1. Al2RhRu [Fm-3m]: GGA-PBEsol electrical resistivity at 300 K 2.8 μΩ cm
2. VWSi2 [P-6m2]: GGA-PBEsol density of states within about 0.2 eV of the Fermi energy 0.604 states/eV per atom, Fermi-surface average of vF 3.705 10⁵ m/s, GH 62.26 GPa, E_Hill 169.5 GPa, elastic constant C11 217.0 GPa, elastic constant C12 174.7 GPa